First-principles data

When Ru7Pt in #187 is calculated with GFN1-xTB (tight binding), the modulus of rigidity (Hill average) is 69.89 GPa, the VRH-averaged elastic modulus E is 186.2 GPa, the elastic stiffness c11 is 380.8 GPa, the elastic stiffness c12 is 124.2 GPa, the elastic stiffness c13 is 101.2 GPa and the elastic stiffness c33 is 275.0 GPa.